Formula	System	Theory	Minimum Ru–Ru bond length [Å]	Upper end of the Ru–Ru bond-length range [Å]	Surface–adsorbate Ru–O bond length [Å]
Ru(0001) surface with a 1/4 ML p(2×2) oxygen adlayer in hcp hollow sites	surface Ru atom (bonded to 9 Ru, and to O of the adsorbate; 1.2 Å below the adsorbate-free surface's top heavy atom) beside intact adsorbed MeOH, areal coverage of 0.99 per square nanometer	r2SCAN+rVV10	2.57	2.72	2.22